Computed values

LaYO₃ (lanthanum yttrium oxide) (#156) (at 10 GPa) was studied in GW (G0W0 from PBE), where its calculated lowest direct band-gap energy E_dir equals 6.179 eV.

Within PBE0@PBE, ordered Sn₀.₂₅Si₀.₇₅C (#215) (under uniaxial strain of +1% in the [111] direction, other dimensions fixed) is found to have a calculated lowest direct band-gap energy E_dir of 3.111 eV.

Within vdW-DF-cx, layered LiCoO₂ is found to have a calculated lowest direct band-gap energy E_dir of 0.932 eV.

Within LAK, Ge2Si (Imm2) is found to have a calculated lowest direct band-gap energy E_dir of 1.643 eV.